DFT results

According to HSE12s, ordered Si<sub>0.5</sub>Ge<sub>0.125</sub>Sn<sub>0.375</sub> (space group P2, #3) (uniaxial strain ∥ [001]: -1.2%) has a computed E<sub>g</sub> of 0.25 eV.
At the vdW-DF-cx level, NaAlSiO<sub>4</sub> (space group I-4, #82) shows a ΔH<sub>f</sub> of -2.78 eV per atom. Measurements on Na2Al2Si2O8 (phase not stated) find a formation enthalpy of -1006.2 kcal/mol (298 K, crystalline, not glass).
According to HSE06 hybrid DFT, LuMoN<sub>3</sub> (space group Ama2, #40) has a ΔH<sub>f</sub> of -0.88 eV per atom.
At the DFT (PBEsol) level, SnSiGe2 (space group Pmm2) (-2.4% uniaxial strain along [100]) shows a total energy per atom referenced to zero strain of 4.870 meV atom⁻¹ and a uniaxial stress (+ tensile, − compressive) of -2.686 GPa.
According to DD-r2SCANH+SOC, Fr<sub>5</sub>HBr<sub>4</sub> (space group I4/m, #87) has a computed direct band gap of 5.439 eV.
According to AM05, PbSnSeS (space group Pmm2, #25) (+3% equibiaxial strain in (100)) has an atomic volume of 27.6 Å^3/atom.
According to MACE-MPA-0 (machine-learned potential), Zr<sub>4</sub>Ta<sub>4</sub>CuAu<sub>3</sub> (space group I4mm, #107) has a ΔH<sub>f</sub> of -0.27 eV per atom.
According to HISS, Hf<sub>3</sub>Al<sub>2</sub>B<sub>4</sub> (space group R32, #155) (uniaxial strain ∥ [1-100]: -0.8%) has a DOS within ~0.2 eV of E<sub>F</sub> of 0.105 states/eV per atom, a total energy per atom referenced to zero strain of 0.815 meV atom⁻¹ and a uniaxial stress (+ tensile, − compressive) of -2.702 GPa.